compound, case, functional, remark, result
atomic oxygen adsorbed on molybdenum (321) with oxygen preadsorbed at 7.8 atoms/nm², A = 1.67 nm², RPBE//rev-vdW-DF2, "the same calculation in rev-vdW-DF2 missed its lab check on clean surfaces; the layer rearranges into a higher form than its reference, and a lower one may exist; the clean surface's cell may differ in width", ΔE_ads relative to the clean surface (positive = weaker adsorption) 0.44 eV
one Cl adatom on adsorbate-free wurtzite ZnO(10-10), -, r²SCAN+rVV10, may depend on the cell and k-mesh, nearest Zn neighbor distance in the transition-state geometry of the most favorable hop 2.17 angstrom; elevation above the unadsorbed surface's outermost atom at the activated state of the easiest hop 2.09 angstrom; net atomic charge from Bader analysis at the saddle of the easiest hop -0.60 e; magnitude of the adatom's Hirshfeld magnetic moment (spin only) at the easiest hop's transition state 0.09 μB